baddeleyite-type HfO₂, defect pair of a Zr substitutional on Hf and a native O interstitial, charge +1, spin 1/2, about C1 symmetry, nucleus: Hf with 7 O at 2.05 to 2.26 Å, 3.22 Å from the atom with the most spin
functional: PBEsol on HSE06 geometries
remark: this charge is never the stable one; the isotropic part lacks core polarization
¹⁷⁷Hf Fermi contact hyperfine interaction: -5.30 MHz
axial part (A∥ − A_iso)/2 of the ¹⁷⁷Hf hyperfine tensor: 0.52 MHz